r²SCAN on r²SCAN+rVV10 geometries predicts that a C atom (bonded to 2 O and C) of intact adsorbed acetic acid on dehydrated amorphous SiO2 with strained, exposed Si sites and 1.4 free OH/nm² (at a coverage of 0.69/nm²) (remark: one small patch, and a learned potential made the glass; the surface is metastable, as it has a lower form; at best metastable, as a reacted form is lower) has a Q_Bader of C (ground state) of 1.61 e.